Relaxed structures from a DFT study of vanadium (V, which isn't a vacancy) on Mg's site in MgO (Fm-3m)

They can include metastable forms and reference structures, such as a clean host or a free molecule. Learned potentials proposed many of the starting structures, and made any amorphous part.

A periodic cell (Mg79O80V, charge +1, net moment 2 μB), relaxed in HSE06:
160
Lattice="4.2038 8.4076 -8.4076 8.4076 8.4076 4.2038 8.4076 -8.4076 4.2038" pbc="T T T"
Mg 4.204 6.287 -6.288
O 6.3 6.311 -6.313
Mg 6.328 8.406 -6.286
O 8.414 2.094 -4.205
Mg 10.492 2.121 -4.205
O 2.102 4.204 -4.205
Mg 4.204 4.201 -4.202
O 6.305 4.204 -4.206
Mg 8.405 4.207 -4.205
O 10.518 4.198 -4.205
O 4.204 6.314 -4.211
Mg 6.308 6.303 -4.202
O 8.407 6.306 -4.208
Mg 10.51 6.309 -4.206
O 6.298 8.408 -4.211
Mg 8.412 8.408 -4.203
O 10.508 8.408 -4.207
O 8.407 10.509 -4.207
Mg 10.51 10.506 -4.205
O 10.517 12.617 -4.205
O 12.614 0.002 -2.164
Mg 6.306 0 -2.103
O 8.415 0 -2.112
Mg 10.492 0 -2.084
O 2.096 2.096 -2.098
Mg 4.207 2.104 -2.105
O 6.306 2.101 -2.103
Mg 8.405 2.104 -2.101
O 10.516 2.096 -2.109
Mg 12.61 2.124 -2.082
O 14.708 2.097 -2.108
O 4.203 4.204 -2.102
Mg 6.306 4.204 -2.103
O 8.409 4.204 -2.104
Mg 10.507 4.208 -2.102
O 12.611 4.199 -2.11
Mg 14.716 4.208 -2.1
O 6.306 6.307 -2.103
Mg 8.408 6.305 -2.106
O 10.509 6.306 -2.103
Mg 12.611 6.309 -2.102
O 14.713 6.306 -2.102
Mg 6.306 8.408 -2.103
O 8.406 8.408 -2.106
Mg 10.511 8.408 -2.107
O 12.609 8.408 -2.101
Mg 14.71 8.408 -2.104
O 16.821 8.408 -2.094
Mg 8.408 10.51 -2.106
O 10.509 10.51 -2.103
Mg 12.611 10.506 -2.103
O 14.713 10.51 -2.102
Mg 10.508 12.607 -2.101
O 12.611 12.617 -2.111
Mg 14.715 12.608 -2.101
Mg 6.309 -2.103 -0.001
O 8.411 -2.101 -0.002
Mg 10.508 -2.104 0.002
V 0.001 0 -0.001
O 2.043 0.002 0.001
Mg 4.227 0 -0.001
O 6.31 0 -0.003
Mg 8.407 0 0.002
O 10.52 0 -0.007
Mg 12.612 0 0.022
Mg 2.124 2.124 -0.003
O 4.199 2.095 -0.001
Mg 6.309 2.103 -0.001
O 8.411 2.101 -0.002
Mg 10.508 2.104 0.003
O 12.612 2.094 -0.006
Mg 14.716 2.105 0.002
Mg 4.208 4.207 -0.001
O 6.308 4.204 0
Mg 8.408 4.2 -0.004
O 10.51 4.204 -0.001
Mg 12.612 4.207 0.002
O 14.712 4.204 -0.002
Mg 16.812 4.201 -0.001
Mg 6.304 6.303 -0.004
O 8.408 6.313 0.004
Mg 10.512 6.304 -0.005
O 12.609 6.306 0
Mg 14.711 6.305 -0.001
O 16.821 6.313 -0.001
Mg 18.896 6.284 0.001
Mg 8.408 8.407 -0.024
O 10.5 8.408 0.005
Mg 12.613 8.408 -0.004
O 14.71 8.408 0.001
Mg 16.793 8.407 -0.001
O 18.977 8.405 -0.003
Mg 10.512 10.511 -0.004
O 12.609 10.509 0
Mg 14.711 10.51 -0.001
O 4.204 -4.204 2.101
Mg 6.305 -4.2 2.099
O 8.409 -4.209 2.109
Mg 10.512 -4.2 2.099
Mg 4.208 -2.104 2.103
O 6.307 -2.102 2.1
Mg 8.409 -2.098 2.101
O 10.511 -2.102 2.101
Mg 12.612 -2.103 2.104
O 4.199 0 2.092
Mg 6.31 0 2.102
O 8.411 0 2.099
Mg 10.509 0 2.105
O 12.614 0 2.104
Mg 4.208 2.104 2.103
O 6.306 2.102 2.1
Mg 8.409 2.098 2.101
O 10.511 2.102 2.101
Mg 12.612 2.103 2.104
O 14.714 2.101 2.101
O 4.204 4.204 2.101
Mg 6.304 4.2 2.098
O 8.409 4.209 2.108
Mg 10.513 4.2 2.1
O 12.611 4.204 2.102
Mg 14.714 4.204 2.101
O 16.817 4.204 2.1
O 6.312 6.311 2.107
Mg 8.41 6.284 2.08
O 10.504 6.312 2.107
Mg 12.615 6.303 2.099
O 14.714 6.307 2.101
Mg 16.812 6.303 2.103
O 18.924 6.312 2.096
Mg 10.528 8.408 2.082
O 12.605 8.408 2.11
O 8.406 8.405 2.162
O 8.411 -6.365 4.205
Mg 8.408 -4.18 4.203
O 10.503 -4.209 4.203
O 8.408 -2.1 4.203
Mg 10.51 -2.098 4.203
O 12.613 -2.101 4.205
Mg 8.408 0 4.203
O 10.512 0 4.205
Mg 12.608 0 4.201
O 14.722 0 4.209
O 8.408 2.1 4.203
Mg 10.51 2.098 4.204
O 12.613 2.102 4.206
Mg 14.712 2.105 4.2
O 16.816 2.094 4.209
Mg 8.408 4.18 4.203
O 10.502 4.21 4.203
Mg 12.615 4.201 4.203
O 14.715 4.204 4.204
Mg 16.816 4.207 4.2
Mg 10.528 6.287 4.203
O 12.606 6.314 4.203
O 8.406 6.365 4.2
Mg 12.608 -2.104 6.303
Mg 14.692 0.002 6.284
Mg 12.608 2.104 6.303
O 14.72 2.097 6.311
Mg 16.816 2.121 6.286
